Simulation summary

formula & space group & system & method & electron affinity χ [eV] & experimental value \\
\hline
hexagonal WO$_{2}$ (tungsten dioxide) & P6$_{3}$/mmc, hexagonal & two-dimensional (2D) nanosheet, 3 monolayers & PBE0@PBE & 4.3 & - \\
SiO$_{2}$ (silica) & - & (10$\bar{1}$0) thin film, roughly 7 Å in thickness, outermost O sites occupied by Se & revPBE & 4.6 & - \\
cubic GeTe & Fm-3m & (100) surface, 18.0 Å film & r²SCAN & 3.8 & GeTe (R3m): electron affinity 4.2 eV (2e+20 carriers per cm³, from Al-Al2O3-GeTe junction, tunnelling) \\
BaMg2Sb2 & P-3m1 & (10-11) surface, 14.9 Å film & LDA & 3.6 & - \\
PbCdTe2 & R-3m & (11-20) surface, 6.6 Å film & GGA-PBEsol & 4.5 & - \\
BSb (boron antimonide) & - & two-dimensional (2D) nanosheet & GGA-PBE & 4.2 & - \\
zincblende Si$_{0.5}$Ge$_{0.5}$(110) & - & H-terminated 7.9 Å slab & GGA-PBE & 3.4 & - \\
monoclinic ordered Mg$_{0.5}$Zn$_{0.5}$Cl$_{2}$ & C2/m, monoclinic & two-dimensional (2D) nanosheet, 2 monolayers & LDA & 3.8 & - \\
1T-platinum diselenide & - & two-dimensional (2D) nanosheet, 2 monolayers & LDA & 4.8 & - \\
2H-SiC & P63mc & (11-20) surface, 6.2 Å film, hydrogen-capped & GGA-PBEsol & 2.0 & - \\
orthorhombic MgSiN2 & Pna21 & (010) surface, 9.7 Å film & GGA-PBEsol & 2.6 & - \\
tetragonal O$_{4}$RuW(001) & P$\bar{4}$2$_{1}$m, tetragonal & 17.0 Å thick film & RPBE & 5.1 & - \\